Simulation summary

crystal; symmetry; case; theory; result; experiment
ZnSiN2; R3m; O substituting for N (next to 1 Si), 1 in 14; PBE; "a-axis length 3.097 Å; c-axis lattice parameter 15.70 Å; average distance from the dopant site to its nearest neighbor 1.650 Å; relative change in mean atomic volume 0.845 %"; -
monoclinic LaO3Sc; C2/m; -; PBEsol; "a-axis length 13.46 Å; b 3.863 Å; c-axis lattice parameter 6.152 Å; density 4.824 g/cm3; mean nearest-neighbour distance 2.100 Å; β (conventional cell) 94.07 degrees"; LaO3Sc (perovskite, Pnma): density = 5.786 g/cm³ (from unit-cell volume)